Computed values

Task: estimate the PBEsol ΔSCF on r2SCAN+rVV10 geometries result for a C atom (in a molecule with no bond to the surface; bonded to 2 H and 2 C; one of 2 alike) of intact adsorbed BuOH on (101) surface of α-cristobalite SiO2 bearing 2.4 trimethylsiloxy and 2.4 OH groups per square nanometer (adsorbed at a surface density of 0.61 × 10¹⁴ per cm²) (remark: its lab check passed, but had no case like this; one of several forms of this termination).
Answer: binding energy E_b of the carbon 1s level with respect to the vacuum level of the surface without adsorbates (calibrated to one measured line) 289.43 eV